formula; symmetry; system; method; result
monoclinic Na4K2I5Cl; C2/m; +2.4% shear deformation between [010] and [001]; HSE06; "mean distance to the nearest neighbour 3.155 Å; shortest distance from K to its first shell of neighbours 3.089 Å; longest distance from K to its first shell of neighbours 3.488 Å"
cubic ScCu; Pm-3m; in the ScAg lattice; r2SCAN; "mean distance to the nearest neighbour 2.960 Å; mean distance from the Cu site to its 8 nearest neighbours 2.960 Å"